First-principles data

ordered Sr0.5Ca0.5MgO4 (P-1, No. 2) / GGA-PBE (remark: doubtful: it includes the strain energy of another functional's geometry) / energy relative to the composition-weighted average of CaMgO4 and SrMgO4 in their P21/c forms 2.353 meV atom⁻¹